DFT results

According to r²SCAN, tetragonal Sr$_2$Au$_7$Zn in P$\bar{4}$m2, #115 has a width of the hyperbolic region of 0.00 eV and an average interband contribution to Im(ε) in the 800–2500 nm range of 34.

According to r²SCAN, Mg2Pt3In2 in R-3m has a width of the hyperbolic region of 0.00 eV and an average interband contribution to Im(ε) in the 800–2500 nm range of 32.

According to r²SCAN, monoclinic Ca$_4$Pd$_2$Ag$_5$ in P2/m, #10 has a width of the hyperbolic region of 0.00 eV and an average interband contribution to Im(ε) in the 800–2500 nm range of 20.

At the r2SCAN+rVV10 level, SrPdBi in P63/mmc shows a width of the hyperbolic region of 0.48 eV and an average interband contribution to Im(ε) in the 800–2500 nm range of 9.4.

According to r²SCAN, tetragonal Rh$_2$GaSi in P4/mmm, #123 has a width of the hyperbolic region of 0.00 eV and an average interband contribution to Im(ε) in the 800–2500 nm range of 33.

According to r²SCAN, ScZn2In in P4/mmm has a width of the hyperbolic region of 0.00 eV and an average interband contribution to Im(ε) in the 800–2500 nm range of 25.

At the r²SCAN level, Mg3ZrZn4 in P4/mmm shows a width of the hyperbolic region of 0.00 eV and an average interband contribution to Im(ε) in the 800–2500 nm range of 33.

According to r²SCAN, orthorhombic Ca$_3$Au$_4$Ge$_4$ in Immm, #71 has a width of the hyperbolic region of 0.00 eV and an average interband contribution to Im(ε) in the 800–2500 nm range of 27.

At the r²SCAN level, triclinic Ag$_6$Al$_5$ in P1, #1 shows a width of the hyperbolic region of 0.00 eV and an average interband contribution to Im(ε) in the 800–2500 nm range of 69.

At the r2SCAN+rVV10 level, orthorhombic ordered LaSe$_{0.5}$S$_{0.5}$ in Pmmn, #59 shows a width of the hyperbolic region of 0.00 eV and an average interband contribution to Im(ε) in the 800–2500 nm range of 6.5.

According to r²SCAN, orthorhombic Ti$_4$RhN$_2$ in Cmcm, #63 has a width of the hyperbolic region of 0.00 eV and an average interband contribution to Im(ε) in the 800–2500 nm range of 41.

At the r²SCAN level, monoclinic Ba$_3$Rh$_2$Zn$_4$ in C2/m, #12 shows a width of the hyperbolic region of 0.00 eV and an average interband contribution to Im(ε) in the 800–2500 nm range of 31.

At the r²SCAN level, rhombohedral NiTeSe$_2$ in R$\bar{3}$m, #166 shows a width of the hyperbolic region of 0.00 eV and an average interband contribution to Im(ε) in the 800–2500 nm range of 45.

According to r²SCAN, hexagonal close-packed zirconium has a width of the hyperbolic region of 0.00 eV and an average interband contribution to Im(ε) in the 800–2500 nm range of 45.

According to r²SCAN, Sc2Mg in P-3m1 has a width of the hyperbolic region of 0.00 eV and an average interband contribution to Im(ε) in the 800–2500 nm range of 33.

According to r²SCAN, tetragonal ordered Hf$_{0.5}$Ti$_{0.5}$N in I4$_1$/amd, #141 has a width of the hyperbolic region of 0.00 eV and an average interband contribution to Im(ε) in the 800–2500 nm range of 14.

At the r²SCAN level, tetragonal Li$_4$MgPt$_2$Al in P$\bar{4}$m2, #115 shows a width of the hyperbolic region of 0.00 eV and an average interband contribution to Im(ε) in the 800–2500 nm range of 48.

According to r²SCAN, tetragonal CaAg$_2$Zn$_2$ in I4/mmm, #139 has a width of the hyperbolic region of 0.00 eV and an average interband contribution to Im(ε) in the 800–2500 nm range of 44.

At the r²SCAN level, orthorhombic Sr$_2$Ag$_4$Zn$_3$ in Fmmm, #69 shows a width of the hyperbolic region of 0.00 eV and an average interband contribution to Im(ε) in the 800–2500 nm range of 40.

At the r²SCAN level, orthorhombic La$_3$RuPd$_2$ in Cmmm, #65 shows a width of the hyperbolic region of 0.00 eV and an average interband contribution to Im(ε) in the 800–2500 nm range of 34.

According to r²SCAN, LuNiGa4 in Cmcm has a width of the hyperbolic region of 0.00 eV and an average interband contribution to Im(ε) in the 800–2500 nm range of 44.

According to r²SCAN, orthorhombic Y$_6$Rh$_5$Pd in Cmmm, #65 has a width of the hyperbolic region of 0.00 eV and an average interband contribution to Im(ε) in the 800–2500 nm range of 34.

According to r²SCAN, Sc6Ir2Ga in Immm has a width of the hyperbolic region of 0.00 eV and an average interband contribution to Im(ε) in the 800–2500 nm range of 39.

According to r²SCAN, orthorhombic YZrZn$_4$ in Pmmm, #47 has a width of the hyperbolic region of 0.00 eV and an average interband contribution to Im(ε) in the 800–2500 nm range of 27.